Calculated properties

At the TASK level, a (10-10)-oriented Al3 Pd1 Rh2 Zr3 surface (P-62m, #189) (6.2 Å thin film) shows an average DOS within approximately ±0.2 eV of the Fermi level of 0.838 states/eV per atom.

At the PBEsol level, the (001) surface of Ti2NbPt3 (Imma) (11.8 Å film) shows an average DOS within approximately ±0.2 eV of the Fermi level of 1.016 states/eV per atom and a maximum spin magnetic moment on a single atom of 0.000 μB.